Calculated properties

r²SCAN+SOC gives Fe2Ni9Zn (P4/mmm) an orbital moment of Fe for c-axis magnetisation of 0.051 μB and a Fe orbital magnetic moment (spin quantization axis along a) of 0.049 μB.

r²SCAN+SOC predicts that VFeRu (P-3m1) has an orbital moment of V for c-axis magnetisation of -0.018 μB, an orbital moment of Ru for c-axis magnetisation of 0.026 μB, a V orbital magnetic moment (spin quantization axis along a) of -0.012 μB and a Ru orbital magnetic moment (spin quantization axis along a) of 0.019 μB.

r²SCAN+SOC gives MnNi9Ge2 (P4/mmm) an orbital moment of Mn for c-axis magnetisation of 0.013 μB and a Mn orbital magnetic moment (spin quantization axis along a) of 0.015 μB.

r²SCAN+SOC predicts that FeRh2Pd (R-3m) has an orbital moment of Fe for c-axis magnetisation of 0.060 μB, an orbital moment of Rh for c-axis magnetisation of 0.022 μB, an orbital moment of Pd for c-axis magnetisation of 0.010 μB, a Fe orbital magnetic moment (spin quantization axis along a) of 0.062 μB, a Rh orbital magnetic moment (spin quantization axis along a) of 0.029 μB and a Pd orbital magnetic moment (spin quantization axis along a) of -0.002 μB.

r²SCAN+SOC gives HfCrSi (P-62m) an orbital moment of Hf for c-axis magnetisation of -0.028 μB, an orbital moment of Cr for c-axis magnetisation of -0.020 μB, a Hf orbital magnetic moment (spin quantization axis along a) of -0.028 μB and a Cr orbital magnetic moment (spin quantization axis along a) of -0.021 μB.

r²SCAN+SOC predicts that Fr2MnF4 (I4/mmm) has an orbital moment of Mn for c-axis magnetisation of 0.002 μB and a Mn orbital magnetic moment (spin quantization axis along [110]) of 0.002 μB.

r²SCAN+SOC predicts that RhPt6Zn (P4/mmm) has an orbital moment of Rh for c-axis magnetisation of 0.004 μB and a Rh orbital magnetic moment (spin quantization axis along a) of 0.041 μB.

r²SCAN+SOC predicts that Y8Co (P-62m) has an orbital moment of Co for c-axis magnetisation of 0.052 μB.

r²SCAN+SOC predicts that MnNiIrGa (I-4m2) has a Mn orbital magnetic moment (spin quantization axis along a) of 0.045 μB.

r²SCAN+SOC gives LaCo2In (Pmma) a La orbital magnetic moment (spin quantization axis along a) of -0.013 μB, an In orbital magnetic moment (spin quantization axis along a) of -0.004 μB and a La orbital moment for magnetization along the b axis of -0.018 μB.

r²SCAN+SOC gives MoCoNi4 (C2/m) a Mo orbital magnetic moment (spin quantization axis along [3 0 −4]) of -0.003 μB and a Co orbital magnetic moment (spin quantization axis along [3 0 −4]) of 0.077 μB.

r²SCAN+SOC predicts that Ba2AlRuO6 (R-3m) has an orbital moment of Ru for c-axis magnetisation of -0.009 μB and a Ru orbital magnetic moment (spin quantization axis along a) of -0.013 μB.